ordered Hf₀.₈Zr₀.₂S₀.₂Te₁.₈, freestanding sheet by HSE06 -> vacuum work function 4.81 eV
M-YTaO₄ (#15), Y-site Mo, substituted fraction x = 1/8 by HSE06 -> substitutional energy 7.06 eV
K2SnHfSe4 (P2/m), In substituting for Sn, 1 in 4 by r²SCAN -> cell length a 7.339 Å, b-axis length 4.068 Å, lattice parameter c 7.816 Å, average of the 6 shortest interatomic distances from the doping site 2.907 Å, lattice volume change on a per-atom basis -0.789 %
Ta₅Au intermetallic (#65), (1 0 0) surface plane, 3.4-Å-thick slab by HSE06 (remark: doubtful) -> density of states within about 0.2 eV of the Fermi energy 0.725 states/eV per atom
ordered Si₀.₅Sn₀.₅ (#5) by r²SCAN -> V/N 26.7 Å3/atom
BiAsSe (#62) by r²SCAN -> cell length a 8.206 Å, b-axis length 3.892 Å, lattice parameter c 10.34 Å
Ta2V3Mo (R-3m), neutral Mo-on-V antisite, 24-atom cell, from the pure elements by HSE06 (remark: doubtful: it includes the strain energy of another functional's geometry) -> E_f 0.07 eV
Sr₂CaWN₄ (strontium calcium tungsten nitride) (#31), W-site Ta, substituted fraction x = 1/4 by r²SCAN -> substitutional energy 0.66 eV
chalcopyrite AgGaS₂ (#122), Ga-site Cd, substituted fraction x = 1/8 by r²SCAN+rVV10 (remark: doubtful) -> net spin magnetisation per cell 0.409 Bohr magnetons, maximum atom-resolved spin moment 0.020 Bohr magnetons
Co₃Si₇ (cobalt silicide) (#229) by HSE06 -> formation energy per atom -0.22 eV atom⁻¹
CoPdSi (cobalt palladium silicide) (#129), (1 0 0) surface plane, 14.0-Å-thick slab by BEEF-vdW -> calculated electronic band gap 0.00 eV
Pb₃O₄ (lead oxide) (#55), Pb-site Ta (site 1 of 2), substituted fraction x = 1/12 by r²SCAN (remark: doubtful) -> cell length a 6.937 Å
CaPdAuGa₂ intermetallic (#129) by PBEsol -> V/N 19.0 Å3/atom
Ti₃WCo₂ intermetallic (#123) by PBEsol -> V/N 13.7 Å3/atom
Cs2RuO2Cl4 (I4/mmm), (100) surface, 14.5 Å film by HISS+SOC -> calculated lowest direct band-gap energy E_dir 3.744 eV
Zr₆CoRu₃Sn₆ intermetallic (#174) by PET-OMat-S (machine-learned potential) -> bulk elastic modulus 116 GPa
2H-NbSe₂ by r²SCAN+D3(BJ) -> cell length a 3.459 Å [experiment: a = 3.44 Å]
Nb₅In intermetallic (#123), (1 1 0) surface plane, 4.8-Å-thick slab by HSE06 -> density of states within about 0.2 eV of the Fermi energy 1.114 states/eV per atom
LaBi₂Sb₂ (lanthanum bismuth antimonide) (#63), (0 0 1) surface plane, 4.7-Å-thick slab by r²SCAN -> density of states within about 0.2 eV of the Fermi energy 0.361 states/eV per atom
Be₃ZnS₃Se (#160), Se-site P, substituted fraction x = 1/4 by r²SCAN (remark: doubtful: the moment doesn't fit the electron count, so bands are partly filled on this k-mesh) -> net spin magnetisation per cell 0.558 Bohr magnetons, maximum atom-resolved spin moment 0.144 Bohr magnetons
SrIrCuZn intermetallic (#160), (112̄0) surface plane, 10.7-Å-thick slab by HSE06 -> density of states within about 0.2 eV of the Fermi energy 0.310 states/eV per atom
Pd₃AuIn intermetallic (#63) by PET-OMat-S (machine-learned potential) -> bulk elastic modulus 127 GPa
Mo3S2SeTe3 (Cm), sheet, 2 layers by HSE06 (remark: doubtful) -> ionization energy 5.75 eV
Al₃B₄N₆As (#160), B-site Ge (site 1 of 4), 6.25% Ge-doped by r²SCAN -> density of states within about 0.4 eV of the Fermi energy 0.057 states/eV per atom